ωB97M-V/SMD//B3LYP-D4 with no outer waters gives aqueous [Ru(C5H7O2)(OH)3(H2O)] (octahedral, triplet, ligand bound by 2 carbonyl O; ligand, in any protonation state: acetylacetonate) a lowest Wiberg bond order from Ru to the ligand's carbonyl O of 0.37, a highest Wiberg bond order from Ru to the ligand's carbonyl O of 0.47, a lowest Wiberg bond order from Ru to hydroxide of 0.65, a highest Wiberg bond order from Ru to hydroxide of 0.69 and a Wiberg bond order from Ru to water of 0.28.